{"formula": "MnRhNiAl", "sg": "Pmmm", "xc": "r²SCAN", "atomic volume [Å³ per atom]": 12.9}